First-principles data

[vdW-DF-cx] MnCu₃Te₂Se₂ (Cmm2): magnetic moment = 0.25 μB per atom
[CAM-B3LYP] KLuFeCl6 (P312): magnetic moment = 0.44 μB per atom
[PBEsol] Na2VS2F (C2/m), +3.38% shear strain between [010] and [100]: magnetic moment = 0.00 μB per atom
[rev-vdW-DF2] CrS₂ (chromium disulfide) (Fd3̄m): magnetic moment = 0.67 μB per atom
[PBEsol] Fe₄Ni₃Pt₂ (Imm2): magnetic moment = 1.51 μB per atom
[GAM] Fe₅PtPdNi (Imma): magnetic moment = 1.98 μB per atom
[HSE06] CeCu2Sn2 (I4/mmm): magnetic moment = 0.20 μB per atom
[r2SCAN] ZrCrSb (Pnma), uniaxial strain ∥ [010]: -0.8%: magnetic moment = 0.00 μB per atom